DFT results

When wurtzite Al0.75Sc0.25N with zirconium substituted on 18.8% of cation sites and a compensating cation-vacancy concentration of 6.25% of cation sites (zero stress, one Al24Sc12Zr9N48 special quasirandom structure (SQS)) is calculated with r2SCAN meta-GGA (remark: not checked against measurements), the unit-cell parameter a is 3.425 Å and the lattice constant c is 4.702 Å. We ran optB88-vdW//rev-vdW-DF2 on Ti(NH2)F3* dissociation into TiF3* and NH2* on the N/Ti-terminated TiN(100) surface (remark: the same calculation in rev-vdW-DF2 missed its lab check) and found that its activation barrier relative to the adsorbed reactant is 1.89 eV. When gaseous FeCl3⁺ (quintet, cation of: iron trichloride) is calculated with ωB97M-V//ωB97X-D3(BJ) (remark: a ground state's spin is unsure; spin-contaminated), the relative electronic energy of the septet state (quintet = 0) is 0.02 eV. When Mn on a lattice site adjacent to a Ru vacancy in hcp Ru (ground-state configuration along the migration path) is calculated with r2SCAN meta-GGA (remark: a rival form or path lies close; the same calculation in PBEsol missed its lab check), the lowest eigenvalue of the elastic dipole tensor (positive for lattice expansion) is -9.3 eV, the P2, elastic dipole tensor eigenvalue with P1 ≤ P2 ≤ P3 (positive for expansion) is -9.2 eV and the elastic dipole tensor, max. principal value (> 0 for expansion) is -6.7 eV. We ran r2SCAN meta-GGA on an O atom (bonded to 2 Ga and 1 Zn; 2.69 Å from the defect) at interstitial H (charge -1; as a hydroxyl; nearest metals Ga at 2.4 Å, In at 2.6 Å, Zn at 2.9 Å, Ga at 3.1 Å and Ga at 3.3 Å) in amorphous In-Ga-Zn-O (In:Ga:Zn = 1:1:2) (remark: such values missed their lab check; a learned potential made the glass; metals trap two of the electrons, and in HSE06 such forms are almost never as stable as charge +1; includes a lasting rearrangement of the glass) and found that its C_Q (e²qQ/h) of ¹⁷O is -4.79 MHz and its asymmetry parameter η of the electric field gradient tensor is 0.26. When gaseous RuO2I2 (name: diiododioxoruthenium) is calculated with ωB97M-V//ωB97X-D3(BJ) (remark: not checked against measurements; the double hybrid and the other functionals disagree), the IP_vert is 9.53 eV. When an In atom (neighbours O at 2.09, 2.10, 2.15, 2.23 and 2.47 Å; nearest metal Ga at 3.27 Å; 4.6 Å from the defect) at an O vacancy (charge +1; the missing O was bonded to 4 Ga; nearest metals Ga at 1.9 Å, Ga at 2.1 Å, Ga at 2.4 Å, Ga at 2.4 Å and Ga at 3.2 Å) in a-In-Ga-O (cation ratio In:Ga = 1:5) is calculated with r2SCAN meta-GGA (remark: a learned potential made the glass; this form is never the stable one in HSE06), the s-orbital spin population in the atom's PAW sphere is 0.003 electrons, the p-electron spin moment of the atom within its PAW sphere is 0.002 electrons and the local d spin magnetization in the PAW sphere is 0.000 electrons. We ran DD-PBE0 on HSE06 geometries on interstitial Cr in diamond cubic Si (Fd-3m) (charge +1, spin 5/2, about Td symmetry) and found that its net spin magnetization summed over all Cr sites is 3.68 electrons and its net spin magnetization summed over all Si sites is 1.32 electrons. We ran TASK on r2SCAN geometries on SnO2:F (P42/mnm, 2.08% of the O sublattice, [F] = 1.1×10²¹ cm⁻³) (periodic charge-neutral doping, pristine r2SCAN lattice constants, SOC not included) (remark: the same calculation in HSE06 missed its lab check) and found that its εF − εv is 3.777 eV, its increase in the optical gap ΔEg,opt is 1.319 eV, its electron optical effective mass is 0.419 mₑ and its bare plasma frequency ωp is 1.94 eV. We ran HSE06-D3(BJ)//r2SCAN+rVV10 with a ωB97M-V cluster correction on the etch step (*O)SiF3 + COF2(g) → *OCOF + SiF4(g) (COF2 breaking the last Si-O back bond; once the site has reacted with 1 HF) on α-quartz SiO2(0001) slab terminated with 9.7 fluorine atoms per nm² (cell area 1.44 nm²) (remark: not checked against measurements) and found that its E_ads = E(surface + reactant) − E(surface) − E(reactant) is -0.22 eV, its overall reaction energy (isolated reactants to isolated products) is -0.17 eV, its reaction energy from separated reactants to adsorbed products is -0.42 eV and its energy required to desorb the volatile reaction product is 0.25 eV. We ran scalar-relativistic r2SCAN on an isolated pair of neutral S atoms (lowest electronic state found, the interaction energy over the bare nuclei's repulsion) (remark: not checked against measurements) and found that its screening function Φ(R = 1 Å) is 0.0189, its screening function Φ(R = 1.1 Å) is 0.0127, its screening function Φ(R = 1.2 Å) is 0.00785, its screening function Φ(R = 1.3 Å) is 0.00430, its screening function Φ(R = 1.4 Å) is 0.00178 and its screening function Φ(R = 1.5 Å) is 4.57e-05. When the reaction ClF4(g) + e⁻ → ClF3⁺(g) + F⁻(g) + e⁻ is calculated with ωB97M-V//ωB97X-D3(BJ) (remark: not checked against measurements), the 0 K thermochemical threshold energy is 9.57 eV. We ran HSE06 hybrid DFT on interstitial H near the Al2O3/GaN(0001) interface (1.3 Å into GaN, measured from its Ga-face (0001) junction with Al2O3 (interface 1), N coordination 1 at defect charge +1, Ga coordination 1 at defect charge -1) (remark: one site in one model; a metastable level; the H stays a proton, with its electrons on the stack's own atoms; its depth differs with its charge; this method missed its lab check; includes rebonding) and found that its optical (vertical) defect level for charge -1 → 0, referenced to the valence band edge of GaN is 0.53 eV, its lattice relaxation energy following the vertical -1 → 0 transition is 1.55 eV and its ΔQ (0/-1) is 9.8 amu^½ Å. We ran TASK on r2SCAN geometries on a 3C-SiC crystal (F-43m) with 1.5×10²¹ tellurium atoms per cubic centimeter incorporated on 3.12% of its carbon sites (periodic charge-neutral doping, pristine r2SCAN lattice constants, SOC not included) (remark: not checked against measurements) and found that its E(lowest split CBM level, doped) − E_CBM(undoped) is -0.918 eV, its spectral weight of the lowest CBM-derived level is 31 %, its shift of the second-lowest split CBM level upon doping is 0.031 eV and its fraction of conduction-band-edge spectral weight in the second lowest of the split levels is 66 %. We ran PBE0-D3(BJ)//ωB97X-D3(BJ) on the CFBr⁺ + F + 2e⁻ channel in electron ionization of gaseous CF2Br (remark: not checked against measurements) and found that its 0 K thermochemical threshold energy is 13.85 eV. We ran CCSD(T)//ωB97X-D3(BJ) on the gas-phase ion-pair formation e⁻ + BClBr → BCl⁺ + Br⁻ + e⁻ (remark: not checked against measurements) and found that its 0 K thermochemical threshold energy is 9.25 eV. When an O atom (bonded to 4 In; 3.13 Å from the defect) at an O vacancy holding two H (charge 0; as two H on metals; the missing O was bonded to 4 In; nearest metals In at 2.0 Å, In at 2.1 Å, In at 2.9 Å, In at 3.2 Å and In at 3.6 Å) in amorphous-phase In2O3 is calculated with LAK on r2SCAN geometries (remark: such values missed their lab check; a learned potential made the glass; the structure isn't a minimum in HSE06; the sign means little, as η is near 1), the C_Q (e²qQ/h) of ¹⁷O is -2.12 MHz. We ran ωB97M-V//ωB97X-D3(BJ) on F atom elimination from ZrF(OH)2 upon gas-phase electron capture to leave the Zr(OH)2⁻ anion (remark: not checked against measurements) and found that its 0 K thermochemical threshold energy is 6.35 eV. When an unsupported (001) nanosheet comprising 6 cationic layers of t-ZrO2 (P42/nmc) (H2O adsorbed on both surfaces at 2 per 26 Å² each, indexed to lattice parameters 3.6, 3.6 and 5.2 Å) is calculated with r2SCAN+rVV10 (remark: not checked against measurements; the film left that phase as it relaxed, and what it became depends on the search), the average net cation charge from Bader analysis in cation layer 1 from the surface, mean of both surfaces is 2.66 e, the average net cation charge from Bader analysis in cation layer 2 from the surface, mean of both surfaces is 2.67 e and the average net cation charge from Bader analysis in cation layer 3 from the surface, mean of both surfaces is 2.67 e. When PtAg3 (Pm-3m) is calculated with r2SCAN + spin-orbit coupling (remark: not checked against measurements), the dimensionless electron–phonon coupling λel-ph is 0.123, the transport e-ph coupling strength λtr is 0.118 and the logarithmic average phonon frequency ω_log is 11.3 meV. We ran r2SCAN+rVV10 on free-standing rs-MgO(100) (bulk space group Fm-3m, thickness of 8 cation layers) (2×2 cell, with 1 × (3 O replaced by 2 N) on each face per 35 Å² cell) (remark: not checked against measurements) and found that its in-plane surface stress τ in the direction of the 5.92 Å cell vector (positive in tension) is 0.46 N/m, its diagonal component of the surface stress tensor perpendicular to the 5.92 Å lattice vector (tension taken as positive) is 0.46 N/m and its absolute value of the shear surface stress τxy with x parallel to the 5.92 Å lattice vector is 0.00 N/m. When a Cd atom occupying a Ga lattice site in wurtzite GaN (P63mc) (most favourable atomic arrangement for each defect charge) is calculated with HSE06 hybrid DFT (remark: not checked against measurements), the change in defect formation energy at -1.5% volumetric strain under hydrostatic deformation, charge state -1, Fermi level at the VBM is 164 meV, the change in defect formation energy at +1.5% volumetric strain under hydrostatic deformation, charge state -1, Fermi level at the VBM is -160 meV, the formation energy at -2% (001) biaxial strain relative to the unstrained crystal, charge state -1, Fermi level at the valence band maximum is 261 meV, the formation energy at +2% (001) biaxial strain relative to the unstrained crystal, charge state -1, Fermi level at the valence band maximum is -418 meV, the formation enthalpy change of the defect in charge state -1 with uniaxial loading along [100] to -1% strain, preferred orientation, Fermi energy at the valence-band edge is 7 meV and the formation enthalpy change of the defect in charge state -1 with uniaxial loading along [100] to +1% strain, preferred orientation, Fermi energy at the valence-band edge is -84 meV. We ran r2SCAN meta-GGA on chlorine interstitial (Cl_i) in amorphous InGaZnO4 (charge -1, as a chloride ion, with Cl bonded to Zn at 2.48 Å, Zn at 2.55 Å, Zn at 2.57 Å) (remark: a learned potential made the glass) and found that its highest defect-mode frequency in the harmonic, fixed-host approximation is 257 cm^-1 and its atoms-in-molecules (AIM) charge on that chlorine atom is -0.70 e. We ran ωB97X-D3(BJ) on gaseous GaMePh (name: methyl(phenyl)gallium) and found that its Ga Hirshfeld charge is 0.32 e, its net Hirshfeld charge on the Me ligand is -0.15 e, its Hirshfeld charge on the phenyl ligand is -0.16 e, its Hirshfeld spin density on Ga is 0.74, its net Hirshfeld spin population (α − β) on Me is 0.13 and its Hirshfeld spin population on the phenyl ligand is 0.13.